Simulation summary

Crystal & Symmetry & System & Method & Result \\
\hline
Ge$_{2}$S$_{3}$ & No. 166 & - & rev-vdW-DF2 & mean density of states in a window of roughly ±0.2 eV centred on E$_{F}$ 0.371 states/eV per atom \\
C$_{2}$V$_{2}$Zr & No. 166 & keeping the TaV$_{2}$C$_{2}$ lattice & GGA-PBEsol & mean density of states in a window of roughly ±0.2 eV centred on E$_{F}$ 0.452 states/eV per atom \\
Al$_{5}$As$_{4}$N & No. 44 & - & GGA-PBEsol & mean density of states in a window of roughly ±0.2 eV centred on E$_{F}$ 0.023 states/eV per atom; G$_{H}$ 43.87 GPa; E$_{VRH}$ 111.7 GPa; VRH Poisson's ratio 0.273; polycrystalline longitudinal sound velocity 6.089 km s⁻¹; transverse sound velocity v$_{t}$ of the polycrystalline aggregate 3.404 km s⁻¹ \\
Cu$_{4}$Si & No. 87 & +0.75% uniaxial strain parallel to [001] & r²SCAN & mean density of states in a window of roughly ±0.2 eV centred on E$_{F}$ 0.248 states/eV per atom; strain energy per atom 0.232 meV per atom; stress along the uniaxial loading direction (positive for tension) 0.802 GPa \\
N$_{3}$TaVZr & No. 174 & - & GGA-PBEsol & mean density of states in a window of roughly ±0.2 eV centred on E$_{F}$ 0.386 states/eV per atom; G$_{H}$ 153.4 GPa; E$_{VRH}$ 388.5 GPa; elastic modulus C$_{11}$ 477.5 GPa; elastic modulus C$_{12}$ 199.5 GPa; elastic modulus C$_{13}$ 134.6 GPa \\
ordered Ga$_{0.75}$Al$_{0.25}$As$_{0.25}$Sb$_{0.75}$ & No. 156 & -2% uniaxial strain parallel to [11$\bar{2}$0] & GGA-PBEsol & mean density of states in a window of roughly ±0.2 eV centred on E$_{F}$ 0.033 states/eV per atom; strain energy per atom 2.892 meV per atom; stress along the uniaxial loading direction (positive for tension) -1.743 GPa \\
Ir$_{2}$Rh & No. 164 & - & HSE & mean density of states in a window of roughly ±0.2 eV centred on E$_{F}$ 0.744 states/eV per atom; mean Fermi velocity ⟨v$_{F}$⟩ 7.718 10⁵ m/s \\
LuN$_{4}$Zr$_{3}$ & No. 221 & - & OFR2 & mean density of states in a window of roughly ±0.2 eV centred on E$_{F}$ 0.284 states/eV per atom \\